First-principles data

Calculations on ScHfMo₄ (F4̄3m) (at 2.5 GPa) with HSE06 yield a mean atomic volume of 18 Å³/atom.